Simulation summary

β-Si3N4(0001) with 6.0 NH2 and 6.0 NH per nm², band of the antisymmetric N-H stretch of weakly hydrogen-bonded NH2 bonded to Si (the lower in wavenumber of 2 such; one mode per cell) at the reacting site after the step Mo(CO)6 → Mo(CO)5* + CO, 1.5 nm² cell by r2SCAN+rVV10 (remark: such values missed their lab check in r2SCAN+rVV10; the product may have lower forms; rough for a hydrogen-bonded group) → anharmonic wavenumber (Morse estimate) 3442 cm-1
2-atom molybdenum nucleus on the clean AlN(10-10) surface, no reaction with the surface by DFT-PBEsol (remark: the same calculation in r2SCAN+rVV10 missed its lab check) → energy of the heaped or upright form less the flat-lying form 2.12 eV
AlH⁻ + NiPr2 channel of dissociative attachment to AlH(NiPr2) in the gas phase by PBE0-D3(BJ)//ωB97X-D3(BJ) (remark: not checked against measurements) → thermochemical threshold energy at 0 K 2.13 eV
Cl at the Σ9 (111)/(-1-15)[1-10] asymmetric tilt grain boundary in fcc Cu, substituting for Cu, 3.01 solute atoms per nm² by r2SCAN + Landauer transport (remark: this method missed its lab check on pure metals' clean boundaries; a lower structure may exist; the solute changed the boundary's structure; may not be converged) → specific resistance added to the clean boundary's 0.325 fΩ m², specific resistance 0.468 fΩ m², mean electron reflection probability (incident from the (111) grain) 34.0 %, mean electron reflection probability (incident from the (-1-15) grain) 34.9 %, Landauer conductance per area 0.7359 ×10¹⁵ S/m²
a-InGaZnO4 at a low density of 4.75 g/cm³, O atom (bonded to 1 In and 2 Ga; 3.95 Å from the defect) at interstitial H (charge +1; as a hydroxyl; nearest metals Zn at 2.4 Å, In at 2.5 Å, Zn at 2.8 Å, Zn at 2.9 Å and Ga at 3.2 Å) by DFT-r2SCAN (remark: such values missed their lab check; a learned potential made the glass; includes a lasting rearrangement of the glass) → quadrupole coupling C_Q of ¹⁷O 6.13 MHz, field-gradient asymmetry η 0.39
amorphous SiO2 surface bearing 4.1 OH groups per nm², dichlorobis(cyclopentadienyl)hafnium adsorbed on a full inhibitor layer of (dimethylamino)trimethylsilane (bound by SiMe3(NMe2) + H* → SiC3H9* + C2H7N; 2.8 per nm²), less one molecule per cell,, A = 1.45 nm² per cell by r2SCAN+rVV10 (remark: not checked against measurements; one patch of a glass that a learned potential made; the slab has a lower form) → molecular adsorption energy (negative if bound) -0.85 eV
H-terminated Si(110) (one H per top-layer Si atom), BCl3 adsorbed, A = 1.25 nm² per cell by ωB97M-V//r2SCAN+rVV10 (remark: not checked against measurements) → molecular adsorption energy (negative if bound) -0.34 eV
adsorbed CH3C(O)2CHC(CH)O on Ru(10-11) by rev-vdW-DF2 (remark: this method missed its lab check) → formation energy (against CH4(g), H2O(g) and H2(g)) 4.17 eV
process ZrOF2(g) + e⁻ → ZrF2(g) + O⁺(g) + 2e⁻ by ωB97M-V//ωB97X-D3(BJ) (remark: not checked against measurements; a ground state's spin is unsure) → thermochemical threshold energy at 0 K 21.26 eV
single gas-phase pair of neutral Al and Ir atoms, putative electronic ground state by scalar-relativistic r2SCAN → highest occupied orbital energy (1.2 Å apart) -4.48 eV, highest occupied orbital energy (1.3 Å apart) -4.70 eV, highest occupied orbital energy (1.4 Å apart) -4.40 eV, highest occupied orbital energy (1.5 Å apart) -3.95 eV, highest occupied orbital energy (1.6 Å apart) -4.71 eV, highest occupied orbital energy (1.8 Å apart) -5.03 eV
gaseous AcOMe⁺, doublet, cation of: methyl acetate by ωB97X-D3(BJ) → shortest C-H bond length 1.085 Å, longest C-H bond length 1.094 Å, shortest C-O bond length 1.264 Å, longest C-O bond length 1.485 Å, C-C bond length 1.495 Å
gas-phase electron-impact dissociative ionization InCl2(OCH2CF3) + e⁻ → OCH2CF3⁺ (rearranged) + InCl2 + 2e⁻ by B2GP-PLYP-D3(BJ)//ωB97X-D3(BJ) (remark: not checked against measurements) → thermochemical threshold energy at 0 K 10.95 eV